A surface N atom (bonded to 2 H and Si, and to Hf of the adsorbate; donating an H bond to Cl, donating an H bond to N; level with the adsorbate-free surface's top heavy atom; one of 2 alike) beside intact adsorbed HfCl4 on β-Si₃N₄(10-10) surface with 4.5 NH₂ and 4.5 NH groups per nm² (at a coverage of 0.76/nm²) was studied in r2SCAN+rVV10, where its shortest N-H bond distance equals 1.02 Å, its maximum bond distance r_max(N–H) equals 1.04 Å, its r(N-Si) equals 1.77 Å, its N–Hf(ads) bond length equals 2.31 Å, its donated H-bond length (H···N) equals 1.92 Å and its donated H-bond length (H···Cl) equals 2.44 Å.